Q: What does optB88-vdW give for a (110) film of Mg4Ag5Zn (about 9 Å thick, with Al for the outermost Mg)?
A: The work function Φ is 4.47 eV.